First-principles data

r2SCAN with half a core hole run on non-crystalline In–Ga–Zn oxide with [In]:[Ga]:[Zn] = 1:3:2, O atom (neighbours Ga at 1.83 Å (which has 4 O), Zn at 2.03 Å (4 O), Zn at 2.06 Å (4 O), In at 2.30 Å (6 O)), defect-free, quenched sample 5, 1 eV broadening, energy scale calibrated to ZnO's measured peak (remark: not checked against measurements; a learned potential made the glass) finished: absolute height of the 1st of 3 peaks in the oxygen K-edge absorption spectrum = 1.23 Mb, O K-edge absorption cross section at the 2nd of 3 peaks = 1.31 Mb, oxygen K-edge X-ray absorption cross section at peak 3 of 3 = 0.44 Mb